With PBEsol on HSE06 geometries, we obtain for the V_Ge-Bi_Ge complex in Ge (at the measured lattice, charge 0, spin 1/2, about Cs symmetry, nucleus: Ge with 4 Ge at 2.45 to 2.46 Å, 4.18 Å from the atom with the most spin, mean of 2 alike) (remark: probably depends on the cell's size; sensitive to the k-mesh; rough, as it's sensitive to the k-mesh; the isotropic part lacks core polarization) a ⁷³Ge isotropic HF parameter a of -3.10 MHz and a ⁷³Ge axial hyperfine parameter b (defined by A∥ = a + 2b) of -1.59 MHz.